| formula | symmetry | case | functional | remark | result |
|---|---|---|---|---|---|
| IrF(NH2) + F channel of gas-phase IrF2(NH2) dissociation | - | - | r²SCAN-D4//ωB97X-D3(BJ) | not checked against measurements; a ground state's spin is unsure | bond dissociation energy at 0 K 3.91 eV |
| alpha-quartz SiO2 | - | Pd hopping between interstitial positions, path: the lowest for long-range travel along one line, charge +1 | DFT-HSE06 | not checked against measurements | migration barrier 0.30 eV |
| O vacancy near the amorphous Al2O3/amorphous InGaZn4O7 interface | - | interface 1, depth 0.2 Å into a-Al2O3, CN(Al) = 1, CN(Ga) = 1, CN(Zn) = 2 | DFT-r2SCAN | one site in one model; a nearby site is lower; a lower state of another sort isn't counted; not converged with the cell's size; a lower structure may be missing; the same calculation in HSE06 missed its lab check | effective correlation energy U (charge +1) -0.72 eV |
| epsilon-NiIn | P6/mmm | - | DFT-r2SCAN | not checked against measurements | share of the projected density of states at the Fermi level (Ni s orbitals) 2 %; share of the projected density of states at the Fermi level (Ni p orbitals) 1 %; share of the projected density of states at the Fermi level (Ni d orbitals) 57 %; share of the projected density of states at the Fermi level (In s orbitals) 3 %; share of the projected density of states at the Fermi level (In p orbitals) 36 % |
| polar o-HfO2 with 6.25% of the cations replaced by Ti | - | Hf30Ti2O64 SQS (one configuration), (001) film, in-plane strain +2% biaxial, single domain, long axis labelled 1, polarization axis labelled 3 with its sense taken from the fluorite parent | DFT-PBEsol | not checked against measurements | elastic constant C11 211 GPa; elastic constant C22 353 GPa; elastic constant C33 349 GPa; elastic constant C23 104 GPa; elastic constant C13 58 GPa; elastic constant C12 58 GPa |
| gas-phase reaction GaCl2(StBu) → GaCl2(SH) + Me2C=CH2 | - | - | transition-state theory on CCSD(T)//PBE0-D3(BJ) | not checked against measurements | log10 of the high-pressure rate constant in s⁻¹ (200 °C) -9.2; log10 of the high-pressure rate constant in s⁻¹ (300 °C) -5.1; log10 of the high-pressure rate constant in s⁻¹ (400 °C) -2.2 |
| splitting of adsorbed cyclo[CH(SiH)CHCHCHCH] into surface-bound Cp and SiH fragments on the PtSi(011) slab terminated by silicon (cell edges b < a < c) | - | - | rev-vdW-DF2 | not checked against measurements | reaction energy (each species adsorbed separately) 0.37 eV |
| gaseous ReF6 | - | - | ωB97X-D3(BJ) | - | dipole moment 0.00 D |
| CH2CHC* → CH2CC* + H* on the Al-terminated Al3Ti(110) surface | - | - | harmonic transition-state theory on optB88-vdW//rev-vdW-DF2 | the same calculation in rev-vdW-DF2 missed its lab check on barriers | log10 of the forward rate constant in s⁻¹ (200 °C) 2.3; log10 of the forward rate constant in s⁻¹ (300 °C) 4.3; log10 of the forward rate constant in s⁻¹ (400 °C) 5.7; log10 of the backward rate constant in s⁻¹ (300 °C, per site at unit coverages) 7.4 |
| SnPd2Y | Fm-3m | r²SCAN geometry | r²SCAN + Boltzmann transport with a constant mean free path | this method missed its lab check; the lattice has imaginary phonons at 295 K in one or more functionals | ordinary weak-field Hall coefficient at 295 K (negative if electron-like) 3.56 ×10⁻¹⁰ m³/C |
| GaN | - | Ge–H defect pair (Ge_Ga–H_i), net spin moment: 1 μB for charge +1, 0 μB for charge 0, metastable defect configuration for charge 0 | HISS | one charge is never the lowest (negative U); the pair isn't bound at some charges; such values missed their lab check | relaxation energy (charge +1, from the geometry of charge 0) 0.93 eV; Huang Rhys factor (charge +1, from the geometry of charge 0) 23; effective phonon energy (charge +1, along the +1/0 configuration coordinate) 36 meV; relaxation energy (charge 0, from the geometry of charge +1) 0.95 eV; Huang Rhys factor (charge 0, from the geometry of charge +1) 23; effective phonon energy (charge 0, along the +1/0 configuration coordinate) 38 meV |
| Σ3 (55-1)/(117)[1-10] asymmetric tilt grain boundary in rock-salt HfN | - | - | r²SCAN + Landauer transport | this method missed its lab check on pure metals' clean boundaries; may not be converged | specific resistance 1.87 fΩ m²; mean electron reflection probability (incident from the (55-1) grain) 68.7 %; mean electron reflection probability (incident from the (117) grain) 66.7 %; Landauer conductance per area 0.3619 ×10¹⁵ S/m² |
| MFM capacitor at V = 0 (film: Pca21 Hf0.5Zr0.5O2 (001), both electrodes: Mo (111)) | - | thickness 8 cation planes, chemically ordered alloy, bcc-Mo strained in plane to the ferroelectric, atomically sharp interfaces, monodomain, polarization with respect to the cubic fluorite phase | TASK on r²SCAN+rVV10 geometries | the same calculation in HSE06 missed its lab check; the electrode is strained by up to 6.3%; an electrode reconstructed | electron barrier (interface that the polarization points away from) 1.63 eV; electron barrier (interface that the polarization points toward) 2.54 eV; hole barrier (interface that the polarization points away from) 3.72 eV; hole barrier (interface that the polarization points toward) 2.81 eV |
| bare Ge(100)-p(2×2) surface with asymmetric dimers | - | recoil ejection of Ge from the surface, kick 25° from the outward normal at a random open azimuth to the Ge atom, which has 3 Ge-Ge bonds to the surface and is outermost, 1.28 nm² cell at 0 K, one trajectory after a recoil of 6.147 eV | r²SCAN molecular dynamics | - | kinetic energy of the Ge along the normal (at 14.36 fs) 4.36 eV; kinetic energy of the Ge along the normal (at 32.57 fs) 2.76 eV; kinetic energy of the Ge along the normal (at 52.31 fs) 1.59 eV; kinetic energy of the Ge along the normal (at 81.89 fs) 0.85 eV; kinetic energy of the Ge along the normal (at 118.94 fs) 0.44 eV; kinetic energy of the Ge along the normal (at 172.85 fs) 0.22 eV |
| a-InGaZnO4 (low density, 5.24 g/cc) | - | Zn atom (bonded to 3 O; to 4 O without the defect; 2.66 Å from the defect) at an O vacancy (charge 0; the missing O was bonded to 1 In and 3 Zn; nearest metals Zn at 1.8 Å, In at 1.9 Å, Zn at 2.3 Å and Zn at 2.7 Å) | DFT-r2SCAN | not checked against measurements; a learned potential made the glass; with the core hole its sign may differ | initial-state Zn 1s binding-energy shift (relative to its element's mean in the defect-free film) 0.23 eV; initial-state Zn 1s binding-energy shift (relative to the same atom without the defect) 0.72 eV |
| pristine W(110) | - | ordered monolayer of the thiol C2H6S (R-SH → RS* + ½ H2, R = ethyl), molecular coverage 3.54 nm⁻², 1 per periodic cell | BEEF-vdW on rev-vdW-DF2 geometries | not checked against measurements | reaction energy per molecule (from the uncoated surface and the gas, negative if favourable) -2.23 eV; work function of the uncoated surface 5.06 eV |
| CH3 on the (321) surface of molybdenum | - | - | RPBE//rev-vdW-DF2 | the same calculation in rev-vdW-DF2 missed its lab check on binding energies | harmonic free energy of adsorption at 10 Pa (200 °C) -1.15 eV; harmonic free energy of adsorption at 10 Pa (300 °C) -0.91 eV; harmonic free energy of adsorption at 10 Pa (400 °C) -0.68 eV |
| TiN(111), with a full layer of O in the places of the next N, and H on one O in three | - | Ru atom (bonded to 4 O) of intact adsorbed RuO4, coverage 1.08 per nm² | RPBE ΔSCF on r²SCAN+rVV10 geometries | its lab check passed, but had no case like this; an idealized termination; partly dissociated, with a bond stretched by over 18%; its calibration, in a metal, may not carry over; a bond of the surface opens; less sure for a transition metal in a compound | core-level Ru 3d5/2 binding energy (from the Fermi level, calibrated to one measured line) 281.53 eV |
| polar o-Hf0.5Zr0.5O2 with 6.25% of the cations replaced by Ce | - | (111) film, -1% biaxial strain, Hf15Zr15Ce2O64 SQS cell, homogeneous polarization switching with polar and spacer layers interchanged | DFT (LDA) | not checked against measurements | energy of the reversed state relative to the start, with the dopants left in place -0.7 meV per formula unit; spontaneous polarization (half the charge switched along c) 54.9 μC/cm² |
| the reaction Al(N(CH3)2)2(acac)* → Al(N(CH3)2)(acac)* + N(CH3)2* on Al/Ir-terminated IrAl(110) | - | acac: acetylacetonate | optB88-vdW//rev-vdW-DF2 | the same calculation in rev-vdW-DF2 missed its lab check | activation barrier from the adsorbed reactant 0.77 eV; energy of the transition state relative to the gas-phase reactant -1.87 eV |
| amorphous indium gallium zinc oxide with an atomic ratio of In:Ga:Zn = 2:1:1 | - | O atom (bonded to 1 In, 1 Ga and 1 Zn at 1.82 to 2.10 Å), quenched, defect-free, sample ID 5 | LAK on r²SCAN geometries | such values missed their lab check; a learned potential made the glass | quadrupole coupling C_Q of ¹⁷O 3.36 MHz |
| amorphous Ga-Zn mixed oxide with a molar Ga-to-Zn ratio of 1:2 | - | O atom (bonded to 1 Ga and 3 Zn; 3.80 Å from the defect) (the lower in coupling of 2 such) at interstitial H (charge +1; as a hydroxyl; nearest metals Ga at 2.4 Å, Zn at 2.5 Å, Zn at 2.5 Å, Zn at 2.6 Å and Zn at 2.8 Å) | HSE06 on r²SCAN geometries | such values missed their lab check; a learned potential made the glass; includes a lasting rearrangement of the glass | quadrupole coupling C_Q of ¹⁷O -2.45 MHz |
| hydroxylated wurtzite ZnO(0001), with 5.6 bridging OH per nm², after adsorbing 3.7 HCl per nm² | - | 1.08 nm² cell | r²SCAN+rVV10 | a rebuilt layer, which a real surface needn't reach; from a provisional projection; the polar slab has an unscreened field | mean ICOHP of the intact back bonds to Zn before the modification (surface O bonded to 1 H of the added atoms) -1.42 eV; mean ICOHP of the intact back bonds to Zn after the modification (surface O bonded to 1 H of the added atoms) -1.76 eV |
| CH2F2/Si(100)-(2×1) with OH and H on opposite ends of each dimer and every OH on the same side of the row | - | molecularly adsorbed at 0.85 per nm² | r²SCAN+rVV10 | - | deformation energy of the surface 0.05 eV; deformation energy of the adsorbate 0.01 eV; interaction energy of the deformed adsorbate and surface -0.41 eV; nonlocal dispersion term of the adsorption energy -0.17 eV; zero-point energy change on adsorption 0.03 eV; highest harmonic wavenumber of the adsorbate 3154 cm-1 |